Simulation summary

Sc₂Be₂C₂S (No. 194)
functional: r²SCAN
enthalpy of formation: -0.98 eV per atom

NaCa₆Mn₇Te₁₄ (No. 148)
functional: r²SCAN
enthalpy of formation: -1.11 eV per atom